a Si dangling bond (backed by two O and one Si) near the interface of SiO2 on Si(001) (model 2), 0.9 Å into the amorphous SiO2 from interface 1, total charge 0, reaction: Si-H + NH3 → Si-NH2 + H2 by r2SCAN (remark: one path at one site in one model; only H's modes are counted; not checked against measurements) → change in forward barrier height due to zero-point energy, for hydrogen -0.174 eV, zero-point energy contribution to the forward reaction barrier for deuterium -0.123 eV, zero-point energy correction to the reverse barrier for hydrogen -0.046 eV, ZPE correction to the reverse activation energy (D) -0.033 eV, ZPE correction to the reaction energy (H) -0.128 eV, ZPE(final state) − ZPE(initial state), D isotope -0.090 eV
As DB (AsGaIn back-bonded) near Al2O3/In0.5Ga0.5As(001) with As termination, 1.3 Å into the In0.5Ga0.5As from interface 1, the upper As-terminated (001) face of In0.5Ga0.5As against Al2O3, total charge -1, reaction: As-H + H in a bond of the channel → bare As + H2 by r2SCAN (remark: one path at one site in one model; an end point may not be fully relaxed; may include a change elsewhere in the stack; the path dips below its start; the reactants have a lower arrangement; the products have a lower arrangement; only H's modes are counted; not checked against measurements) → change in forward barrier height due to zero-point energy, for hydrogen -0.091 eV, zero-point energy contribution to the forward reaction barrier for deuterium -0.064 eV, zero-point energy correction to the reverse barrier for hydrogen -0.120 eV, ZPE correction to the reverse activation energy (D) -0.085 eV, ZPE correction to the reaction energy (H) 0.029 eV, ZPE(final state) − ZPE(initial state), D isotope 0.021 eV
Si0.5Ge0.5(001)/SiO2 interface with Si0.5Ge0.5 pseudomorphically strained to Si, Si dangling bond (backed by two Si and one Ge, a centre of the Pb family) near the interface, 0.9 Å into the Si0.5Ge0.5 from interface 1, total charge 0, reaction: Si-H → bare Si + H on a nearby anion by r2SCAN (remark: one path at one site in one model; only H's modes are counted; the same calculation in HSE06 missed its lab check) → change in forward barrier height due to zero-point energy, for hydrogen -0.070 eV, zero-point energy contribution to the forward reaction barrier for deuterium -0.050 eV, zero-point energy correction to the reverse barrier for hydrogen -0.144 eV, ZPE correction to the reverse activation energy (D) -0.102 eV, ZPE correction to the reaction energy (H) 0.074 eV, ZPE(final state) − ZPE(initial state), D isotope 0.052 eV
near-interface Si dangling bond (back bonds: 2 Si, 1 O) in Al2O3 on Si(001), 0.6 Å into the Si from interface 2, the lower (001) face of Si against Al2O3, total charge 0, reaction: Si-H + H2O → Si-OH + H2 by r2SCAN (remark: one path at one site in one model; only H's modes are counted; not checked against measurements) → change in forward barrier height due to zero-point energy, for hydrogen -0.132 eV, zero-point energy contribution to the forward reaction barrier for deuterium -0.094 eV, zero-point energy correction to the reverse barrier for hydrogen 0.006 eV, ZPE correction to the reverse activation energy (D) 0.004 eV, ZPE correction to the reaction energy (H) -0.138 eV, ZPE(final state) − ZPE(initial state), D isotope -0.098 eV
ordinary near-interfacial Ge-Ge bond in atomistic model 2 of GeO2 on a Ge(001) substrate, 0.0 Å into the Ge from interface 1, total charge 0, reaction: Ge-Ge + H2O → Ge-OH + H-Ge by r2SCAN (remark: one path at one site in one model; the bonds that change differ from those named; only H's modes are counted, with one too many at the saddle; not checked against measurements) → change in forward barrier height due to zero-point energy, for hydrogen -0.143 eV, zero-point energy contribution to the forward reaction barrier for deuterium -0.101 eV, zero-point energy correction to the reverse barrier for hydrogen -0.036 eV, ZPE correction to the reverse activation energy (D) -0.025 eV, ZPE correction to the reaction energy (H) -0.107 eV, ZPE(final state) − ZPE(initial state), D isotope -0.076 eV
Al2SiO5/GaN(0001) interface with a nearby oxygen vacancy, 1.1 Å into the amorphous Al2SiO5 from interface 2, the N face, (000-1), of GaN against Al2SiO5, total charge +1, reaction: H in the O vacancy → the vacancy + H on a nearby anion by r2SCAN (remark: one path at one site in one model; may include a change elsewhere in the stack; only H's modes are counted; not checked against measurements) → change in forward barrier height due to zero-point energy, for hydrogen -0.057 eV, zero-point energy contribution to the forward reaction barrier for deuterium -0.040 eV, zero-point energy correction to the reverse barrier for hydrogen -0.159 eV, ZPE correction to the reverse activation energy (D) -0.112 eV, ZPE correction to the reaction energy (H) 0.102 eV, ZPE(final state) − ZPE(initial state), D isotope 0.072 eV
In DB (neighbors: 2 As, 1 O) near the HfO2/InAs(001) interface (In-terminated InAs), 0.3 Å into the InAs from interface 1, the upper cation-terminated (001) face of InAs against HfO2, total charge 0, reaction: In• + NH3 → In-NH2 + H by r2SCAN (remark: one path at one site in one model; the released atom ends up bonded, not free; the reactants have a lower arrangement; only H's modes are counted, with one too many at the saddle; not checked against measurements) → change in forward barrier height due to zero-point energy, for hydrogen -0.211 eV, zero-point energy contribution to the forward reaction barrier for deuterium -0.149 eV, zero-point energy correction to the reverse barrier for hydrogen -0.038 eV, ZPE correction to the reverse activation energy (D) -0.027 eV, ZPE correction to the reaction energy (H) -0.173 eV, ZPE(final state) − ZPE(initial state), D isotope -0.122 eV
vacant N site close to the coherent, pseudomorphic Al0.25Ga0.75N/GaN(0001) interface, 1.6 Å into the GaN from interface 1, the Ga face, (0001), of GaN against Al0.25Ga0.75N, total charge +1, reaction: the N vacancy + H2 → 2 H on its cations by r2SCAN (remark: one path at one site in one model; only H's modes are counted; not checked against measurements) → change in forward barrier height due to zero-point energy, for hydrogen -0.093 eV, zero-point energy contribution to the forward reaction barrier for deuterium -0.066 eV, zero-point energy correction to the reverse barrier for hydrogen -0.029 eV, ZPE correction to the reverse activation energy (D) -0.021 eV, ZPE correction to the reaction energy (H) -0.064 eV, ZPE(final state) − ZPE(initial state), D isotope -0.045 eV
oxygen vacancy near the a-HfO2/a-SiO2 interface (model 2), 1.2 Å into the amorphous SiO2 from interface 1, total charge 0, reaction: Si-Si + HF → Si-F + H-Si by r2SCAN (remark: one path at one site in one model; an end point may not be fully relaxed; may include a change elsewhere in the stack; the reactants have a lower arrangement; the products have a lower arrangement; only H's modes are counted; not checked against measurements) → change in forward barrier height due to zero-point energy, for hydrogen -0.140 eV, zero-point energy contribution to the forward reaction barrier for deuterium -0.099 eV, zero-point energy correction to the reverse barrier for hydrogen -0.107 eV, ZPE correction to the reverse activation energy (D) -0.076 eV, ZPE correction to the reaction energy (H) -0.033 eV, ZPE(final state) − ZPE(initial state), D isotope -0.023 eV
native O atom near the interface of HfO2 on Si(001), 0.0 Å into the Si from interface 1, the upper (001) face of Si against HfO2, total charge +1, reaction: H in a bond of the channel → H on the interface's O by r2SCAN (remark: one path at one site in one model; an end point may not be fully relaxed; the products have a lower arrangement; only H's modes are counted; not checked against measurements) → change in forward barrier height due to zero-point energy, for hydrogen -0.103 eV, zero-point energy contribution to the forward reaction barrier for deuterium -0.073 eV, zero-point energy correction to the reverse barrier for hydrogen -0.186 eV, ZPE correction to the reverse activation energy (D) -0.131 eV, ZPE correction to the reaction energy (H) 0.083 eV, ZPE(final state) − ZPE(initial state), D isotope 0.059 eV
an O dangling bond (backed by three Hf) near the interface of amorphous HfO2 on monolayer WS2, 1.8 Å into the amorphous HfO2 from interface 1, total charge 0, reaction: O-H → bare O + H on a nearby anion by r2SCAN+rVV10 (remark: one path at one site in one model; only H's modes are counted; not checked against measurements) → change in forward barrier height due to zero-point energy, for hydrogen -0.140 eV, zero-point energy contribution to the forward reaction barrier for deuterium -0.099 eV, zero-point energy correction to the reverse barrier for hydrogen -0.130 eV, ZPE correction to the reverse activation energy (D) -0.092 eV, ZPE correction to the reaction energy (H) -0.010 eV, ZPE(final state) − ZPE(initial state), D isotope -0.007 eV
reaction Ru(dmpd)2* + O* → Ru(CH3C(CH)CHC(CH2)CH3)(dmpd)* + OH* on Ru(0001), dmpd: 2,4-dimethylpentadienyl by rev-vdW-DF2 (remark: a lower path, on which other bonds change too, may exist; the barrier may be far too high, as the path may not begin at the reactant's lowest pose) → ZPE(TS) − ZPE(reactant state) -0.13 eV
a Ge dangling bond (backed by three Ge) near the interface of HfO2 on Ge(001), 0.6 Å into the Ge from interface 1, the upper (001) face of Ge against HfO2, total charge +1, reaction: Ge-H → bare Ge + H in a nearby bond by r2SCAN (remark: one path at one site in one model; a route with other bond changes is lower; an end point may not be fully relaxed; more than one step, with one saddle converged; the path dips below its start; only H's modes are counted; not checked against measurements) → change in forward barrier height due to zero-point energy, for hydrogen -0.085 eV, zero-point energy contribution to the forward reaction barrier for deuterium -0.060 eV, zero-point energy correction to the reverse barrier for hydrogen -0.065 eV, ZPE correction to the reverse activation energy (D) -0.046 eV, ZPE correction to the reaction energy (H) -0.021 eV, ZPE(final state) − ZPE(initial state), D isotope -0.015 eV